InLiO (space group P4/mmm), (110) surface, 4.3 Å film by PW91 => WF 3.79 eV
In2Al2N3As (space group Pm), O substituting for N (site 1 of 3), 8.33% O by r2SCAN meta-GGA => calculated electronic gap between occupied and empty levels 0.000 eV
GeSiN2O (space group P21) by DFT (PBE) => volume 13.2 Å³ per atom
pyrite-type iridium dioxide, (110) surface, 3.4-Å-thick slab by r2SCAN meta-GGA => WF 5.07 eV
GaAl5Sb5As (space group Pm) by DFT (PBEsol) => volume 28.1 Å³ per atom
NiSb2 (nickel diantimonide) (space group Pnnm), (010) surface, 6.4-Å-thick slab by DFT (PBEsol) => calculated bandgap energy 0.00 eV
Ba-122 (Ba-122), neutral Ba vacancy, 25-atom simulation cell by DFT (PBE) (remark: doubtful) => average DOS within approximately ±0.4 eV of the Fermi level 0.872 states/eV per atom
shandite Ni3Sn2S2, As on the Sn site (8-fold site), x_As = 25% by DFT-LDA => average DOS within approximately ±0.4 eV of the Fermi level 0.462 states/eV per atom
alpha-cristobalite silicon dioxide, (001) surface, 5.3-Å-thick slab by WC => EA 4.36 eV [experimental value: SiO2 (amorphous): electron affinity 0.9 eV (298 K)]
HfNi2Si2 (space group I4/mmm), (100) surface, 5.6-Å-thick slab by DFT (PBEsol) => average DOS within approximately ±0.2 eV of the Fermi level 0.751 states/eV per atom
Ca2PtZn (space group Amm2), (010) surface, 8.5 Å film by DFT-LDA (remark: doubtful: it includes the strain energy of another functional's geometry) => surface energy per unit area 0.84 J m-2
Ni6CuIn5 (space group Pmm2) by r2SCAN meta-GGA (remark: doubtful: it includes the strain energy of another functional's geometry) => ΔE_f -0.14 eV per atom
TaNb3AsP3 (space group Pmm2), neutral Ta-on-Nb antisite (next to 2 As and 4 P), 32-atom cell, from the pure elements by PET-OMat-S (machine-learned potential) => formation energy E_f 0.20 eV
hcp Sc (space group P63/mmc), (0001) surface, 10.2 Å film by rSCAN (remark: doubtful: it includes the strain energy of another functional's geometry) => surface energy per unit area 1.35 J m-2
GaAlO3 (space group R-3), (11-20) surface, 4.9-Å-thick slab by r2SCAN meta-GGA => ionization potential (IP) 7.04 eV
Ti3WSi8 (space group C2), Ge on the Si site (next to 2 Si and 4 Ti), 1/24 substitution by DFT (PBEsol) => cell length a 3.502 Å, b lattice parameter 13.45 Å, unit-cell edge length c 7.116 Å, average nearest-neighbor distance at the 6-coordinate dopant site 2.533 Å, per-atom volume change ΔV/V_0 0.575 %
Ga5AlAs4Sb2 (space group P1), Pb on the Ga site (site 3 of 5), 1/10 substitution by DFT-LDA (remark: doubtful: it includes the strain energy of another functional's geometry) => substitution energy 1.42 eV
NiAs-type SnCu (space group P63/mmc) by DFT-LDA => average DOS within approximately ±0.2 eV of the Fermi level 0.321 states/eV per atom, average Fermi velocity 11.71 10⁵ m/s
tetragonal strontium titanium oxide, neutral Sr vacancy, 40-atom simulation cell, with respect to the elemental phases by MACE-MPA-0 (machine-learned potential) => formation energy E_f 7.70 eV
HfZr2TaS8 (space group P2) by MACE-MPA-0 (machine-learned potential) (remark: doubtful: it includes the strain energy of another functional's geometry) => ΔE_f -1.38 eV per atom
PtCuAl3 (space group P-3m1), Co on the Al site (next to 6 Al, 1 Cu and 4 Pt), 1/18 substitution by optB86b-vdW (remark: doubtful: it includes the strain energy of another functional's geometry) => substitution energy 1.44 eV
HfSn2Se6 (space group C2/m), 2D sheet, 2L by HSE06@PBE => EA 5.36 eV
ZrNbCN (space group R3m), B substituting for C, 25% B by DFT (PBEsol) => average DOS within approximately ±0.4 eV of the Fermi level 0.332 states/eV per atom
α-elemental tin by DFT (PBE) => bulk modulus B_0 36 GPa [experimental value: bulk modulus 42.5 GPa (semiconducting form)]
HfTi2VO8 (space group P-1) by HSE06 hybrid DFT => maximum local spin moment 0.980 μB
cuprostibite (dicopper antimonide), (001) surface, 18.5-Å-thick slab by DFT (PBE) => average nearest-neighbor distance ⟨d_NN⟩ 2.614 Å, slab thickness between the outermost nuclei 16.25 Å, min. internuclear distance 2.532 Å
Sr2SnS4 (space group Ama2) by HSE06@PBE => calculated largest gap near E_F 3.463 eV, calculated electronic gap between occupied and empty levels 3.463 eV
MoSiC2 (space group R3m), (11-20) surface, 9.3 Å film by DFT (PBE) => average DOS within approximately ±0.2 eV of the Fermi level 0.470 states/eV per atom
HfZr2N3 (space group P-3m1), neutral Hf vacancy, 36-atom simulation cell by DFT (PBE) => mean radial shift ⟨Δr⟩ of the defect's first neighbours (negative if inward) 0.116 Å, largest displacement of a host atom 0.117 Å
Bi7As (space group R3m) by r²SCAN+D3(BJ) => mixing enthalpy (reference states: Bi and As, both in space group R-3m) 19.67 meV per atom
Si2CGe (space group R3m) by DFT (PBE) => average DOS within approximately ±0.4 eV of the Fermi level 0.222 states/eV per atom
InAs (indium(III) arsenide), (110) surface, 13.1-Å-thick slab by DFT (PBE) => ionization potential (IP) 4.86 eV [experimental value: ionisation energy 5.31 eV (single crystal, (110) face, 2.5e+15 carriers per cm³, 300 K, photoelectric emission)]